Calculated properties

According to r²SCAN, TiOBr (Pmmn) has an E_AFM − EFM at the same geometry of -20.4 meV per magnetic atom, a change in E_AFM − EFM per 1% volume expansion of 0.46 meV per magnetic atom, a moment magnitude with parallel spin alignment relative to that with antiparallel alignment of 1.04, a magnitude of the shift in the ferromagnetic stabilization energy relative to antiparallel order for a 1% larger cell volume of 0.46 meV per magnetic atom and an abs(ΔV/V) required for degeneracy of the parallel and antiparallel spin configurations of 25.2 %.
According to HSE, Ba2PtI2 (Pnma) has a computed min. direct gap of 2.58 eV.
At the r²SCAN level, Pd3Bi2S2 (I2_13) shows an average volume per atom of 21 Å³ per atom.
At the r²SCAN level, YbFeB4 (Cmmm) shows a magnetic moment of 0.0 μ_B/atom.
According to r2SCAN+U, LiNiO2 (Pmmn) has a magnetic moment of 0.0 μ_B/atom.
According to GGA-PBE, Cs3PdSn3Bi (P2_1/m) has a magnetic moment of 0.0 μ_B/atom.
According to r²SCAN, EuRhAs (P63/mmc) has an average volume per atom of 22 Å³ per atom.
According to r²SCAN, PaSi2 (P6/mmm) has a magnetic moment of 0.0 μ_B/atom.
According to GGA-PBE, CdMn2O4 (I4_1/a) has an enthalpy of formation of -1.5 eV atom⁻¹.
At the HSE level, MgZrF6 (Pn-3) shows a computed min. direct gap of 9.20 eV.
According to r²SCAN, Li2Si2O5 (C2/c) has a computed min. direct gap of 6.41 eV.
At the r2SCAN+U level, FeF4 (R-3) (remark: the magnetic order is undecided) shows a magnetic moment of 0.3 μ_B/atom.
At the HSE level, Hf3Ta2O11 (P2_1/c) shows an average volume per atom of 10 Å³ per atom.
According to r2SCAN+U+rVV10, Cs2FeCrBr6 (Cc) has a magnetic moment of 0.0 μ_B/atom.
According to r2SCAN+rVV10, SrMgBi2 (I4/mmm) has an enthalpy of formation of -0.7 eV atom⁻¹.
At the r²SCAN level, ZnMnRhO4 (Imma) shows an average volume per atom of 11 Å³ per atom.
According to r²SCAN, Fe2TaIn (Fm-3m) has an average volume per atom of 15 Å³ per atom.
According to r²SCAN, PdAu2Bi3 (P6_322) has a ρ_calc of 12.66 g cm⁻³, an E_coh of 3.08 eV atom⁻¹ and a N(EF) of 0.394 per eV per atom.
At the r2SCAN+rVV10 level, CaCuP (P63/mmc) shows a ρ_calc of 4.11 g cm⁻³, an energy relative to competing phases of -125 meV atom⁻¹ and an E_coh of 4.30 eV atom⁻¹.
According to r²SCAN, Cs3AuSn4 (Pmmn) has an enthalpy of formation of -0.4 eV atom⁻¹.
At the r2SCAN+rVV10 level, Rb2AgSe2 (I4/mmm) shows a ρ_calc of 4.65 g cm⁻³, an energy relative to competing phases of 67 meV atom⁻¹ and an E_coh of 2.91 eV atom⁻¹.
At the r²SCAN level, Cs2Li5Zn2Cl11 (R3) shows a computed bandgap of 5.3 eV.
According to r2SCAN+rVV10, Nb9O18I10 (C2/m) has a ρ_calc of 5.41 g cm⁻³, an energy relative to competing phases of 8 meV atom⁻¹, an E_coh of 5.59 eV atom⁻¹ and a N(EF) of 0.03 per eV per atom.
According to r2SCAN+U, CoSO4 (I-4) has a ρ_calc of 2.80 g cm⁻³ and an energy relative to competing phases of 49 meV atom⁻¹. In the lab, CoSO4 (phase not stated) shows a density of 3.71 g/cm³ (298 K, relative to water at 25 C).